Hg substituting for Bi (site 2 of 2) in CaBi2HfO6 [R3] (1 in 6) was studied in DFT (r2SCAN), where its lattice parameter a equals 5.832 Å, its c-axis length equals 14.92 Å, its average nearest-neighbor distance at the 6-coordinate dopant site equals 2.480 Å and its change in average atomic volume equals -1.682 %. Within DFT (r2SCAN), a neutral silicon monovacancy (site 5 of 6) in ordered Sn0.1Ge0.3Si0.6 [Cm] (30-atom cell) (remark: doubtful) is found to have a net spin magnetisation per cell of 0.222 Bohr magnetons and a highest spin moment of any atom of 0.041 Bohr magnetons. Within mTASK, the (100) facet of GaIn2Zr [I4/mmm] (4.1 Å film) (remark: doubtful) is found to have an electronic DOS in a window of about ±0.2 eV centered on the Fermi energy of 0.711 states/eV per atom. The (11-20) surface of YSc2S3 [P-3m1] (5.6 Å film) was studied in DFT (r2SCAN), where its average nearest-neighbour interatomic distance equals 2.562 Å, its slab thickness between the outermost nuclei equals 3.909 Å and its closest atom–atom distance equals 2.448 Å. The (010) surface of ScAgSe2 [P212121] (9.8 Å film) was studied in hybrid DFT (HSE06), where its VBM depth below vacuum equals 6.28 eV. Within DFT (r2SCAN), Hf3ZrTi4Pd4 [I4mm] is found to have an electronic DOS in a window of about ±0.4 eV centered on the Fermi energy of 0.691 states/eV per atom and an excess enthalpy over a mechanical mixture of P4/mmm ZrTiPd and P4/mmm HfTiPd of 0.299 meV atom⁻¹. The (010) facet of Al3Ag [Pmmn] (8.0 Å film) was studied in DFT (r2SCAN), where its work function φ equals 4.43 eV. Within DFT (r2SCAN), the (100) facet of NbRhO4 [I41md] (10.1 Å film) is found to have an average nearest-neighbour interatomic distance of 1.925 Å, a slab thickness between the outermost nuclei of 9.473 Å and a closest atom–atom distance of 1.818 Å.